DFT-PBEsol predicts that double perovskite UZnSr2O6 has a density of 6.99 g/cm³ and an energy above competing phases of 36 meV/atom.